{"formula": "Ta3AlC2", "sg": "P63/mmc", "xc": "LDA", "computed band gap [eV]": 0.0}
{"formula": "Nb₃Si₂", "sg": "#127", "xc": "r²SCAN+rVV10", "elongation of the equilibrium shape": 1, "flatness of the equilibrium shape": 1.01, "share of the equilibrium shape on its main form of face [%]": 46, "mean surface energy of the equilibrium shape [J/m²]": 2.486, "formation energy of a 5 nm particle [eV per atom]": -0.412, "sphericity of the equilibrium shape": 0.96}